{"compound": "amorphous InGaZnO4 generated with a cooling rate of 3 K/ps", "system": "O atom (bonded to 1 In and 2 Ga; to 2 In and 2 Ga without the defect; 3.35 Å from the defect) at an O vacancy (charge +2; the missing O was bonded to 3 Ga; nearest metals Ga at 1.7 Å, Ga at 2.1 Å, Ga at 2.7 Å, Ga at 2.7 Å and In at 3.3 Å)", "method": "r²SCAN", "remark": "not checked against measurements; a learned potential made the glass; includes a lasting rearrangement of the glass; without the cell's charged background, about 0.2 eV higher per unit of positive charge; with the core hole its sign may differ", "initial-state oxygen 1s core-electron binding energy minus its mean value in the film without defects [eV]": 0.71, "initial-state oxygen 1s core-electron binding energy minus that of the same atom without the defect [eV]": -0.01}